Computed values

## Pd3P2O8 in P-1
DFT-PBEsol results
remark: doubtful
average electron effective mass: 1.70 mₑ

## Mg2Cd6S5Se3 in P3m1
rMS-RPBEl results
average electron effective mass: 0.16 mₑ

## Sr2TaNO3 in Immm, at 2 GPa
BEEF-vdW results
remark: doubtful
average electron effective mass: 0.27 mₑ

## Sc2C2N4O in No. 15
DFT-r2SCAN results
average electron effective mass: 1.96 mₑ

## FeN3O3Br in No. 186, pressurized to 2 GPa
HSE06+D3 results
remark: doubtful
average electron effective mass: 4.84 mₑ

## PbTiO3 in Amm2
DFT-r2SCAN results
average electron effective mass: 0.90 mₑ

## CH4 in I-43m, at 0.5 GPa
TASK results
average electron effective mass: 0.65 mₑ

## Cs2SiCl5Br in No. 107
DFT-r2SCAN results
average electron effective mass: 0.64 mₑ

## C11H12FAtN4O3 in No. 1
r²SCAN+D3(BJ) results
remark: doubtful: the cell isn't fully relaxed
average electron effective mass: 1.86 mₑ

## LaZrNO2 in I212121
rev-vdW-DF2 results
average electron effective mass: 0.60 mₑ

## Ca6HfS8 in No. 225, uniaxial strain ∥ [111]: +3%, transverse dimensions constant
DFT-HSE06 results
average electron effective mass: 0.57 mₑ

## Mg4Ge3Se5Te2 in No. 160, biaxially strained by -1% in the (0001) plane
DFT-r2SCAN results
average electron effective mass: 0.26 mₑ

## C14H8Se2 in Pbca, at 4 GPa
N12 results
average electron effective mass: 1.58 mₑ

## LaAsO3 in No. 160
DFT-PBEsol results
average electron effective mass: 1.05 mₑ

## elpasolite Cs2NaScCl6, biaxially strained by -2% in the (001) plane
DFT-PBEsol results
remark: doubtful: the result may have an error that comes from the set-up or the analysis
average electron effective mass: 2.32 mₑ

## InAlSb2 in R3m, -2% biaxial strain in the (0001) plane
DFT (LDA) results
remark: doubtful: the gap is so narrow that the bands may be inverted
average electron effective mass: 0.02 mₑ

## In4AlP3Sb2 in I-4m2
DFT-PBEsol results
remark: doubtful: the gap is so narrow that the bands may be inverted
average electron effective mass: 0.03 mₑ

## MgGeO3 in No. 11
SCAN+rVV10 results
average electron effective mass: 0.38 mₑ

## rocksaline MgWN2, biaxially strained by +2% in the (0001) plane
DFT-PBEsol results
remark: doubtful: two programs disagree under PBEsol
average electron effective mass: 0.43 mₑ

## Mg2Cd3S3Se2 in R3m
DFT-PBEsol results
average electron effective mass: 0.14 mₑ

## MgIn2HfO6 in R-3
GLLB-SC results
average electron effective mass: 0.41 mₑ

## MoSe2 in No. 187, pressurized to 2 GPa
HSE06+D3 results
average electron effective mass: 0.49 mₑ
measured: MoSe2 (P63/mmc): electron mass = 0.8 m_e (monolayer)

## NOIF4 in No. 108, pressurized to 1 GPa
r²SCAN+D3(BJ) results
average electron effective mass: 2.55 mₑ

## layered LiNbO2
TASK results
average electron effective mass: 1.50 mₑ